amorphous In-Zn oxide (In:Zn = 5:1), O atom (bonded to 3 In; 3.16 Å from the defect) at an O vacancy (charge 0; the missing O was bonded to 3 In; nearest metals In at 1.9 Å, In at 2.5 Å, In at 2.5 Å, In at 3.1 Å and In at 3.3 Å)
functional: r²SCAN
remark: such values missed their lab check; a learned potential made the glass; it may ionize in a larger cell
¹⁷O quadrupolar coupling constant C_Q: 3.96 MHz
EFG tensor asymmetry: 0.54